CoRh2Zn (space group P4/mmm) / r2SCAN / shear modulus G 85.5 GPa / elastic modulus 225 GPa / Poisson's ratio 0.32 / calculated density 10.4 g/cc / bulk modulus −V(∂P/∂V) 207 GPa / universal anisotropy index A^U 0.95
Al15Cu2La5Pt3 (space group I4mm) / r2SCAN / shear modulus G 51.7 GPa / elastic modulus 131 GPa / Poisson's ratio 0.26 / calculated density 5.99 g/cc / bulk modulus −V(∂P/∂V) 92.1 GPa / universal anisotropy index A^U 0.14
Th3Tl5 (space group Cmcm) / r2SCAN / ε′(633 nm) -2.3 / ε_2 at 633 nm 26
As4Ba4Zr (space group P4_2/nmc) / HSE06 / calculated direct band gap 1.48 eV / bandgap calculated with spin–orbit coupling (SOC) 1.37 eV
Hf5Ir2In4 (space group Pbam), 193Ir Mössbauer spectrum / r2SCAN / Ir isomer shift δ (vs. Ir metal) 1.72 mm/s
Ca2Ag6P5 (space group I4/mmm) / r2SCAN / formation energy per atom -0.3 eV per atom
Ag4Ga5In2 (space group Immm) / r2SCAN / imaginary part of the interband dielectric function at 0.5 eV 158 / imaginary part of the interband dielectric function at 0.75 eV 138 / imaginary part of the interband dielectric function at 1 eV 84 / imaginary part of the interband dielectric function at 1.25 eV 64 / imaginary part of the interband dielectric function at 1.5 eV 44 / imaginary part of the interband dielectric function at 2 eV 23
K4ScPu3Te8 (space group R-3m) / r2SCAN+rVV10 / electron effective mass in the ab plane 7.6 m_e
In4NiPr (space group Cmcm) / r2SCAN / orbital-resolved DOS at E_F for Pr 5d (eV⁻¹ per Pr atom) 0.58 / orbital-resolved DOS at E_F for Ni 3d (eV⁻¹ per Ni atom) 0.39 / orbital-resolved DOS at E_F for In 5s (eV⁻¹ per In atom) 0.057 / orbital-resolved DOS at E_F for In 5p (eV⁻¹ per In atom) 0.23
CaNNbO2 (space group Pmc2_1) / r2SCAN / electric field gradient (EFG) V_zz at niobium nuclei -6.13 ×10²¹ V/m² / (V_xx − V_yy)/V_zz at the Nb site 0.46 / Nb quadrupolar coupling constant C_Q (absolute value) 47.4 MHz / highest zero-field quadrupole resonance frequency of the Nb nuclei 7.76 MHz / electric field gradient (EFG) V_zz at nitrogen nuclei -3.04 ×10²¹ V/m² / (V_xx − V_yy)/V_zz at the N site 0.26
Ba6F3NP2 (space group C2/m) / r2SCAN+rVV10 / average Bader volume of Ba 28.9 Å³ / average Bader volume of P 41.7 Å³ / average Bader volume of N 21.4 Å³ / average Bader volume of F 18.1 Å³
CdCl2SSn (space group Cmcm) / r2SCAN+rVV10 / effective electron mass in the a direction 0.41 m_e / electron effective mass along c 0.84 m_e / m_e*[010] 2.7 m_e